{"formula": "MgZn₃Se₂Te₂", "sg": "P3m1", "case": "-2.4% equibiaxial strain in (0001)", "xc": "GGA-PBEsol", "mean atomic volume [Å³/atom]": 25.4}